Calculated properties

formula & space group & case & method & remark & result \\
\hline
Co₄PtNiAl₂ & C2/m & zinc substitutional on aluminum (ZnAl), substitution level 1/8 & HSE06 & - & density of states N(E) averaged over approximately E_F ± 0.4 eV 0.233 states/eV per atom; near-E_F spin polarization 7.56 %; net magnetic moment of the simulation cell (spin only) 31.47 Bohr magnetons; maximum spin magnetic moment on a single atom 2.124 Bohr magnetons \\
KC₂N₅H₄O₆ & P1 & 2D sheet, number of layers: 2 & r²SCAN+D3(BJ) & doubtful & electron affinity (EA) 3.50 eV \\